Simulation summary

We ran r2SCAN+U on monoclinic FeB4O7 (P2_1/m, no. 11) and found that its highest phonon frequency is 1336 cm-1, its highest longitudinal phonon frequency at gamma is 1336 cm-1, its mean phonon frequency is 650 cm-1, its Debye temperature of the mean phonon frequency is 1248 K, its widest phonon gap is 0 cm-1 and its zero point energy is 120.9 meV/atom.
When Nb2FeNiSn2 (I-42d) is calculated with r²SCAN, the highest phonon frequency is 323 cm-1, the highest longitudinal phonon frequency at gamma is 323 cm-1, the mean phonon frequency is 193 cm-1, the Debye temperature of the mean phonon frequency is 371 K, the widest phonon gap is 0 cm-1 and the zero point energy is 35.9 meV/atom.
We ran r²SCAN on rhombohedral KRhF6 (potassium rhodium fluoride) (R-3, no. 148) and found that its highest phonon frequency is 698 cm-1, its highest longitudinal phonon frequency at gamma is 693 cm-1, its mean phonon frequency is 273 cm-1, its Debye temperature of the mean phonon frequency is 523 K, its widest phonon gap is 72 cm-1 and its zero point energy is 50.7 meV/atom.
We ran r2SCAN+rVV10 on orthorhombic AgLaCaTe2Se (Cmcm, no. 63) and found that its highest phonon frequency is 195 cm-1, its highest longitudinal phonon frequency at gamma is 195 cm-1, its mean phonon frequency is 105 cm-1, its Debye temperature of the mean phonon frequency is 201 K, its widest phonon gap is 0 cm-1 and its zero point energy is 19.5 meV/atom.